Calculated properties

Within DFT-r2SCAN, Hf2Fe3Zn (P63/mmc) is found to have a nearest-neighbour spacing d(Fe–Fe) of 2.43 Å, a Fe–Zn nearest-neighbor distance of 2.52 Å and a Hf–Fe nearest-neighbor distance of 2.91 Å.
CsCl-type LiMg was studied in DFT-r2SCAN, where its Li–Mg nearest-neighbor distance equals 2.97 Å.